{"formula": "4H-SiC", "sg": "P63mc", "case": "W on Si's site, 4H polytype, charge 0, spin 1, on the quasi-cubic site of Si, about C3v symmetry", "xc": "PBEsol on HSE06 geometries", "net spin on all the C atoms [electrons]": 0.39, "net spin on all the Si atoms [electrons]": 0.39, "net spin on all the W atoms [electrons]": 1.23}